{"compound": "tetragonal CrNi5As", "space_group": "P4/mmm", "method": "DFT-r2SCAN", "Cr 3d contribution to N(EF) in states per eV per Cr atom": 2.41, "Ni 3d contribution to N(EF) in states per eV per Ni atom": 0.75, "As 4s contribution to N(EF) in states per eV per As atom": 0.047, "As 4p contribution to N(EF) in states per eV per As atom": 0.22}
{"compound": "Cu3Si2", "space_group": "R-3m", "method": "DFT-r2SCAN", "Cu 3d contribution to N(EF) in states per eV per Cu atom": 0.095, "Si 3p contribution to N(EF) in states per eV per Si atom": 0.26}
{"compound": "HfZrCTe", "space_group": "P-6m2", "method": "DFT-r2SCAN", "Hf 5d contribution to N(EF) in states per eV per Hf atom": 0.30, "Zr 4d contribution to N(EF) in states per eV per Zr atom": 0.36, "C 2p contribution to N(EF) in states per eV per C atom": 0.039, "Te 5s contribution to N(EF) in states per eV per Te atom": 0.006, "Te 5p contribution to N(EF) in states per eV per Te atom": 0.044}
{"compound": "monoclinic Rb3Y2ZrS6", "space_group": "C2/m", "method": "r²SCAN+rVV10", "Y 4d contribution to N(EF) in states per eV per Y atom": 0.68, "Zr 4d contribution to N(EF) in states per eV per Zr atom": 2.13, "S 3p contribution to N(EF) in states per eV per S atom": 0.087}
{"compound": "orthorhombic ZnTe5", "space_group": "Cmmm", "method": "r²SCAN+rVV10", "Zn 3d contribution to N(EF) in states per eV per Zn atom": 0.021, "Te 5s contribution to N(EF) in states per eV per Te atom": 0.013, "Te 5p contribution to N(EF) in states per eV per Te atom": 0.41}
{"compound": "tetragonal CaRh4Ge6", "space_group": "I-42m", "method": "DFT-r2SCAN", "Ca 3d contribution to N(EF) in states per eV per Ca atom": 0.10, "Rh 4d contribution to N(EF) in states per eV per Rh atom": 0.17, "Ge 4s contribution to N(EF) in states per eV per Ge atom": 0.018, "Ge 4p contribution to N(EF) in states per eV per Ge atom": 0.15}
{"compound": "cubic HfFeNiAl", "space_group": "F-43m", "method": "DFT-r2SCAN", "Hf 5d contribution to N(EF) in states per eV per Hf atom": 0.36, "Fe 3d contribution to N(EF) in states per eV per Fe atom": 0.58, "Ni 3d contribution to N(EF) in states per eV per Ni atom": 0.39, "Al 3p contribution to N(EF) in states per eV per Al atom": 0.21}
{"compound": "tetragonal CaMg9Rh2", "space_group": "I4_1/amd", "method": "DFT-r2SCAN", "Ca 3d contribution to N(EF) in states per eV per Ca atom": 0.60, "Rh 4d contribution to N(EF) in states per eV per Rh atom": 0.41}